Calculated properties

A C atom (in CH3; bonded to 3 H, and to Ge of the surface; one of 2 alike) of the adsorbed product of the step AlMe2* → AlMe* + Me* (earlier: AlMe3 monomer dissociates at its bond to Me) on clean Ge(100)-p(2×2) with buckled dimers (surface coverage 0.78 nm⁻²) was studied in r²SCAN ΔSCF on r²SCAN+rVV10 geometries (remark: not checked against measurements; the product may have lower forms), where its C 1s XPS chemical shift vs. gas-phase Al(CH3)3 (its C bonded to 3 H and Al) equals -0.85 eV, its initial-state contribution to the C 1s core-level shift relative to C bonded to 3 H and Al in gas-phase AlMe3 equals 1.45 eV and its ΔE_FS for C 1s relative to C bonded to 3 H and Al in gaseous AlMe3 equals -2.30 eV. Within rev-vdW-DF2, the reaction Ru(acac)2(CO)2* + O* → Ru(acac)(CO)2* + CH3C(O)2CHC(CH3)O* on Ru(0001) precovered with 7.5 O per nm² (1.59 nm² cell, acac: acetylacetonate) (remark: the barrier may be too low, as DFT didn't follow the whole path; DFT didn't follow the whole path) is found to have a transition-state Ru–O bond length for the bond being broken of 2.14 Å, a transition-state C–O distance for the bond being formed of 1.78 Å, a ν_imag of the transition state (magnitude, slab frozen) of 379 cm^-1, a net atomic Bader charges summed over the adsorbate in the transition state of -1.29 e and an E_ZPE(TS) − E_ZPE(IS) of -0.02 eV. Within DFT (LDA), the NbOI2-type TaOF2 monolayer (paraelectric phase, on the ferroelectric lattice) (remark: not checked against measurements; rough, as the gap is nearly or fully closed; it has no polar well) is found to have a total energy with respect to the polar structure of 0.0 meV per 8-atom cell. the Al_n cluster (n = 6) on silylated α-cristobalite SiO2(101) (OSiMe3 coverage 2.4 nm⁻², OH coverage 2.4 nm⁻²) (putative global minimum, unreacted with the surface) was studied in DFT-PBEsol (remark: the same calculation in r2SCAN+rVV10 missed its lab check; may include a change of the surface itself; an atom lies within the surface; includes the cost of raising sunken adatoms to the surface; rests on an intact structure that is metastable against reacting with the surface), where its binding energy per atom relative to isolated adatoms (positive = bound) equals 1.48 eV and its reaction energy for cluster(N) → cluster(N−1) + isolated adatom, all adsorbed equals 2.43 eV. substitutional Co on the Ru site at the Σ5(210)[001] symmetric tilt grain boundary of CsCl-type RuAl (0.84 solutes per nm² of boundary) was studied in r²SCAN + Landauer transport (remark: this method missed its lab check on pure metals' clean boundaries; what a magnetic solute adds depends strongly on the functional; may not be converged), where its spin-up RA product equals 4.00 fΩ m² and its spin-down resistance-area product equals 4.01 fΩ m². Within rev-vdW-DF2//r²SCAN+rVV10, the removal of one surface atom as InF3(g) on initially clean InP(110) after adsorption of 2.7 F atoms per nm² (A = 1.47 nm² per surface cell) (remark: not checked against measurements; a rebuilt layer, which a real surface needn't reach; an upper bound) is found to have a lowest removal energy found among the sites, with any ligands supplied by the surface of 5.23 eV. Within r²SCAN on r²SCAN+rVV10 geometries, 2H-MoS2 (P63/mmc) with a substitutional Zr_Mo density of 3.7×10²⁰ cm⁻³ (2% of the Mo sublattice) (layered bulk, neutral dopants in a periodic supercell, undoped r2SCAN+rVV10 lattice parameters, without SOC) (remark: not checked against measurements; its carriers just fill a band of the ordered array, and might be free in a random alloy) is found to have a change in energy with doping of the lowest level arising from valence band edge splitting of -0.438 eV, a spectral weight w of the lowest-lying state split from the VB edge of 11 %, a shift of the second-lowest VBM sublevel (doped − undoped) of 0.083 eV and a spectral weight of the second-lowest sublevel of the split valence band edge of 87 %. An In atom (bonded to 5 O; to 6 O without the defect; 3.95 Å from the defect) at an O vacancy holding one H (charge +1; as H on metal; the missing O was bonded to 4 In; nearest metals In at 2.2 Å, In at 2.2 Å, In at 2.5 Å, In at 2.6 Å and Ga at 3.6 Å) in amorphous In-Ga mixed oxide with a molar In-to-Ga ratio of 2:1 was studied in DFT-r2SCAN (remark: such values missed their lab check, which had only other elements; a learned potential made the glass), where its ¹¹⁵In quadrupole coupling C_Q (eQV_zz/h) equals -172 MHz and its asymmetry η_Q of the quadrupole coupling tensor equals 0.81. the gas-phase ligand exchange Pt(CH3)2(cod) + AlI3 → Pt(CH3)(cod)I + Al(CH3)I2 (cod: 1,5-cyclooctadiene) was studied in r²SCAN-D4//ωB97X-D3(BJ) (remark: not checked against measurements; the saddle lies below the separated products; part of the path wasn't followed, so the barrier may be higher), where its 298 K enthalpy of the transition structure on the singlet PES relative to infinitely separated reactants equals -53.7 kJ/mol. N on O's site with added H near the interface of amorphous SiO2 on amorphous InGaZnO4 (6.5 Å into the amorphous InGaZnO4 from interface 1) was studied in HISS (remark: one site in one model; includes a wider rearrangement of the stack; an unsure charge correction; the passivant doesn't stay bonded at the defect; not checked against measurements), where its binding energy of H relative to a free H atom (positive if bound), charge state +5 before and after binding equals 4.18 eV, its binding energy of H relative to a free H atom (positive if bound), charge state +4 before and after binding equals 2.56 eV, its binding energy of H relative to a free H atom (positive if bound), charge state +3 before and after binding equals 3.07 eV, its E_bind of H (isolated-atom reference, positive = stable against loss of the atom), E_F at the amorphous InGaZnO4 VBM equals 6.41 eV and its hydrogen binding energy (positive when bound, relative to the free atom) for a midgap Fermi level in amorphous InGaZnO4 equals 4.64 eV. Within r²SCAN+rVV10//rev-vdW-DF2, ZrHF3 on aluminum-terminated D0₂₃-structured ZrAl3(110) (remark: the same calculation in rev-vdW-DF2 missed its lab check) is found to have a formation energy (reference species: Zr(s), HF(g), H2(g)) of -7.32 eV. Substitutional Pt (Pt_C) in C in #227 (charge -2, spin 1, about C3v symmetry, nucleus: C with 4 C at 1.51 to 1.55 Å, 4.01 Å from the atom with the most spin, mean of 3 alike) was studied in r²SCAN on HSE06 geometries (remark: the ground state is unsure), where its atomic spin population (Voronoi partitioning) equals 0.015 electrons. Within r²SCAN+rVV10, a freestanding GeO2 thin film with (001) surfaces and 6 cation layers derived from the orthorhombic α-PbO2-type structure (Pbcn) (4.3 × 5.3 × 4.8 Å cell setting, 2×1 lateral supercell, uptake of 5 H2O per 46 Å² of each surface) (remark: not checked against measurements; some molecules are loosely bound and turn easily; sensitive to the arrangement of H; the k-mesh can miss a band edge) is found to have a bulk-referenced electron affinity (average of the two surfaces) of 4.55 eV. S bound to a monovacancy in Co in #225 (FM spin configuration) was studied in RPBE (remark: not checked against measurements; it has a very soft mode at the vacancy, so its vibrations are rough), where its log10 of the vacancy concentration per host atom required to trap 50% of the S at 100 °C equals -38.5, its log10 of the vacancy concentration per host atom required to trap 50% of the S at 400 °C equals -22.5 and its log10 of the vacancy concentration per host atom required to trap 50% of the S at 800 °C equals -15.2. an added Mo atom in a-SiCN:H (H content 21 at.%) (total charge +2, E_F halfway between the band edges, sample mean over cells with the metal at each cell's lowest-energy site) was studied in r²SCAN+rVV10 on r²SCAN geometries (remark: not checked against measurements; the glass is a bond-switching model; the guest binds to a flaw of the glass in some cells; the glass settled further in some cells), where its solution energy with bulk molybdenum as the reference state equals 3.16 eV and its E_sol vs. isolated Mo atom equals -2.82 eV. ring-opening reaction of cyclo[C(CH2CH3)(O)CHCCCH]* to adsorbed CH3CH2C(O)CHCCCH over Ir(100) was studied in harmonic transition-state theory on optB88-vdW//rev-vdW-DF2 (remark: the same calculation in rev-vdW-DF2 missed its lab check on barriers), where its log10 of the forward rate constant in s⁻¹ at 200 °C equals 4.0, its log10 of the forward rate constant in s⁻¹ at 300 °C equals 5.7, its log10 of the forward rate constant in s⁻¹ at 400 °C equals 6.9 and its log₁₀ of the backward rate constant k_b (s⁻¹) at 300 °C equals 0.9. gaseous SiEtF (name: ethylfluorosilicon) was studied in binary-encounter-Bethe (BEB) theory on G0W0 levels//ωB97X-D3(BJ) (remark: not checked against measurements), where its ⟨σ_ion v⟩ for Maxwellian electrons at kT_e = 2 eV equals 3.2e-16 m³/s, its ⟨σ_ion v⟩ for Maxwellian electrons at kT_e = 3 eV equals 2.3e-15 m³/s, its ⟨σ_ion v⟩ for Maxwellian electrons at kT_e = 5 eV equals 1.4e-14 m³/s and its ⟨σ_ion v⟩ for Maxwellian electrons at kT_e = 10 eV equals 7.1e-14 m³/s. Within DFT-r2SCAN, Sc at the Cu(111)/Ru(0001) coincidence interface (0.72 nm² of interface per solute atom, supercell with 13:12 surface cells, rotation angle 16.1°, in-plane strains in Ru of -2.7% and -2.7%) (remark: not checked against measurements; an idealized interface, with no sites tried inside the Ru; the conductor would break within itself first) is found to have a ΔE_seg^s, bulk Cu substitutional site → Cu fracture surface (negative if segregation is favored) of -0.51 eV. interstitial C in the subsurface of Al-terminated NiAl(100) (1.5 × 10¹⁴ C atoms/cm², most stable position in the 2.15–4.3 Å depth range) was studied in rev-vdW-DF2 (remark: this method missed its lab check on pure metals), where its E − E(C on surface) equals 2.69 eV. Within DFT-r2SCAN, InP (F-43m) at a substitutional C doping level of 3.1×10²⁰ cm⁻³ (In-site dopant fraction x = 1.56%) (periodic array of neutral dopants, at the undoped r2SCAN+rVV10 lattice, a competing form, site symmetry -43m) (remark: not checked against measurements) is found to have an energy above the ground-state defect configuration with 3m site symmetry of 0.21 eV, a mean NN distance d_NN of C of 2.022 Å and a C off-center displacement of 0.00 Å. Within DFT-HSE06, N on O's site next to N on O's site in monoclinic ZrO2 in P21/c (charge +1, spin 1/2, on the O site with 3 Zr at a mean 2.09 Å and the O site with 3 Zr at a mean 2.09 Å, about C1 symmetry, nucleus: Zr with 6 O at 2.09 to 2.27 Å and 1 N at 2.22 Å, 3.03 Å from the atom with the most spin) is found to have a quadrupolar coupling constant of ⁹¹Zr of -28.8 MHz, an asymmetry of the EFG tensor of 0.32, an atomic spin population (Voronoi partitioning) of 0.037 electrons, a N_s↑ − N_s↓ in the atom's PAW sphere of 0.011 electrons, a p-orbital spin population in the atom's PAW sphere of 0.003 electrons and a d-orbital spin population in the atom's PAW sphere of 0.025 electrons. Within DFT-HSE06, a Hf-on-Al substitution (Hf_Al) in theta-Al2O3 in #12 (charge 0, spin 1/2, on the Al site with 6 O at a mean 1.93 Å, about Cs symmetry, nucleus: Al with 6 O at 1.81 to 1.99 Å, 3.05 Å from the atom with the most spin, mean of 2 alike) (remark: the isotropic part lacks core polarization) is found to have an isotropic hyperfine parameter a for ²⁷Al of 65.4 MHz and a b(²⁷Al) = (A_∥ − A_iso)/2 of 1.72 MHz. An Os-on-Sn substitution (Os_Sn) in tetragonal rutile SnO2 (overall spin moment 0 μB when the defect charge is +2, 1 μB when it is +1, metastable arrangement when it is +1) was studied in DD-r²SCAN (remark: a lower electronic state was found), where its (+2/+1) level relative to the valence band maximum equals 1.44 eV and its (+2/+1) level's depth below the conduction band minimum equals 2.55 eV. Within DFT-r2SCAN, an H atom (neighbours In at 1.83 Å (which has 4 O); nearest O at 2.66 and 2.69 Å) at interstitial H (charge -1; as H on metal; nearest metals In at 1.8 Å, In at 3.0 Å, Ga at 3.1 Å, Ga at 3.2 Å and Ga at 3.2 Å) in a-In–Ga–Zn–O with cation ratio In:Ga:Zn = 1:4:1 (remark: such values missed their lab check, which had only other elements; a learned potential made the glass; usually not the lowest form at this charge; includes a lasting rearrangement of the glass) is found to have a ²H NMR quadrupolar coupling parameter C_Q of 0.041 MHz and an asymmetry η_Q of the quadrupole coupling tensor of 0.05.